Calculations on solid Cr(C14H17)2 (C14H17 has SMILES Cc1cc2c(C)c(C)c(C)c(C)c2[cH-]1) (molecular crystal, space group C2/c, 2 formula units per primitive cell) with rev-vdW-DF2 yield an average chromium–carbon bond length of 2.159 Å, a closest approach of carbon and hydrogen atoms in different molecules of 2.74 Å, a closest intermolecular H···H contact of 2.19 Å and a closest intermolecular C···C contact of 3.55 Å.